DFT results

r2SCAN+rVV10 run on Cs2LiEuCl6 in Fm-3m, Eu-151 Moessbauer spectrometry finished: chemical isomer shift of europium with respect to EuF3 = 0.6 mm/s
r2SCAN+rVV10 run on Sr2EuI6 in C2/m, 151Eu Mössbauer spectrum finished: chemical isomer shift of europium with respect to EuF3 = -13.5 mm/s, nuclear quadrupole coupling constant of europium = 2.78 mm/s, principal EFG component Vzz at the Eu site = 2.21 ×10²¹ V/m², Eu quadrupolar asymmetry parameter ηQ = 0.08
r2SCAN meta-GGA run on EuScAs in I4/mmm, Eu-151 Moessbauer spectrometry finished: chemical isomer shift of europium with respect to EuF3 = -8.9 mm/s, nuclear quadrupole coupling constant of europium = -2.73 mm/s, principal EFG component Vzz at the Eu site = -2.17 ×10²¹ V/m², Eu quadrupolar asymmetry parameter ηQ = 0.00
r2SCAN meta-GGA run on NaEuAs2O7 in C2, Eu-151 Moessbauer spectrometry finished: chemical isomer shift of europium with respect to EuF3 = 2.1 mm/s
r2SCAN meta-GGA run on SrEuH2Br2 in P4mm, Eu-151 Moessbauer spectrometry finished: chemical isomer shift of europium with respect to EuF3 = -13.3 mm/s, nuclear quadrupole coupling constant of europium = 6.89 mm/s, principal EFG component Vzz at the Eu site = 5.48 ×10²¹ V/m², Eu quadrupolar asymmetry parameter ηQ = 0.00
r2SCAN meta-GGA run on Eu(SeO3)Cl in Pnma, Eu-151 Moessbauer spectrometry finished: chemical isomer shift of europium with respect to EuF3 = 1.1 mm/s
r2SCAN+rVV10 run on EuGdAgTe3 in P2_1/m, Eu-151 Moessbauer spectrometry finished: chemical isomer shift of europium with respect to EuF3 = -12.6 mm/s, nuclear quadrupole coupling constant of europium = -6.31 mm/s, principal EFG component Vzz at the Eu site = -5.02 ×10²¹ V/m², Eu quadrupolar asymmetry parameter ηQ = 0.16
r2SCAN meta-GGA run on triclinic EuMo6S8, Eu-151 Moessbauer spectrometry finished: chemical isomer shift of europium with respect to EuF3 = -9.7 mm/s, nuclear quadrupole coupling constant of europium = -18.94 mm/s, principal EFG component Vzz at the Eu site = -15.1 ×10²¹ V/m², Eu quadrupolar asymmetry parameter ηQ = 0.03
r2SCAN meta-GGA run on EuAmZrVO6 in Cm, Eu-151 Moessbauer spectrometry finished: chemical isomer shift of europium with respect to EuF3 = -9.1 mm/s
r2SCAN meta-GGA run on EuV2PoO8 in I-4m2, Eu-151 Moessbauer spectrometry finished: chemical isomer shift of europium with respect to EuF3 = -6.7 mm/s
r2SCAN+rVV10 run on EuSn2Br6 in R-3m, Eu-151 Moessbauer spectrometry finished: chemical isomer shift of europium with respect to EuF3 = -13.1 mm/s, nuclear quadrupole coupling constant of europium = 4.62 mm/s, principal EFG component Vzz at the Eu site = 3.67 ×10²¹ V/m², Eu quadrupolar asymmetry parameter ηQ = 0.00
r2SCAN+rVV10 run on LiEuSb in Pnma, Eu-151 Moessbauer spectrometry finished: chemical isomer shift of europium with respect to EuF3 = -10.6 mm/s, nuclear quadrupole coupling constant of europium = 4.58 mm/s, principal EFG component Vzz at the Eu site = 3.64 ×10²¹ V/m², Eu quadrupolar asymmetry parameter ηQ = 0.45